Computed values

MgZnH3F (Amm2) by PET-MAD-S 1.6 (machine-learned potential) (remark: without LO-TO splitting) => highest phonon wavenumber at q = 0 (without LO–TO splitting) 1519 cm⁻¹